Computed values

In2SeS in R3m / SevenNet-0+D3(BJ) (machine-learned potential) / bulk modulus B_0: 38 GPa
MnFeNi6 in P4/mmm / MEAM (force field) / bulk modulus B_0: 181 GPa
rhombohedral antimony in R-3m / GGA-PBE / bulk modulus B_0: 34 GPa; vs observed: bulk modulus = 42 GPa (298 K)
Ge7Si5 in P3m1 / PET-OMat-S (machine-learned potential) / bulk modulus B_0: 69 GPa
ordered MnS0.5Se0.5 in C222 / SevenNet-l3i5 (machine-learned potential) (remark: doubtful) / bulk modulus B_0: 63 GPa
Li7VO6 in R3 / PET-OMat-S (machine-learned potential) / bulk modulus B_0: 94 GPa
ordered Cd0.5Zn0.5S in P3m1 / GGA-PBE / bulk modulus B_0: 59 GPa
half-Heusler ScNiSb in F-43m / LDA / bulk modulus B_0: 132 GPa